| Crystal | System | Method | Remark | Energy to split into adsorbed clusters of 4 and 2 atoms [eV] |
|---|---|---|---|---|
| cluster of 6 W atoms on the bare (010) surface of α-MoO3 | lowest form found, unreacted with the surface | DFT (PBEsol) | the same calculation in r2SCAN+rVV10 missed its lab check; may include a change of the surface itself; an atom lies within the surface; includes a change of depth between the clusters; a larger cell may hold a lower, longer shape; rests on an intact structure that is metastable against reacting with the surface | -1.83 |